Hf2TaNbGe2 (Immm, orthorhombic) by HSE03 → electronic density of states near the Fermi level (within about 0.4 eV) 0.384 states/eV per atom
L12-ordered Fe3Pt, Nb replacing Pt, 1-in-8 replacement by rMS-RPBEl → electronic density of states near the Fermi level (within about 0.4 eV) 0.984 states/eV per atom, spin polarization ratio near the Fermi energy -52.54 %, total spin magnetic moment of the cell 64.98 μ_B, largest local spin magnetic moment μ_spin 2.728 μ_B
MoSi2-type Cr2Al, Sc replacing Al, 1-in-9 replacement by MN15-L → electronic density of states near the Fermi level (within about 0.4 eV) 0.713 states/eV per atom
CuTi4InSe8 (I-4m2, tetragonal), neutral missing Se atom (next to 1 In and 3 Ti), 28-atom host supercell by DFT (r2SCAN) → electronic density of states near the Fermi level (within about 0.4 eV) 0.328 states/eV per atom, spin polarization ratio near the Fermi energy 82.06 %, total spin magnetic moment of the cell 7.898 μ_B, largest local spin magnetic moment μ_spin 0.886 μ_B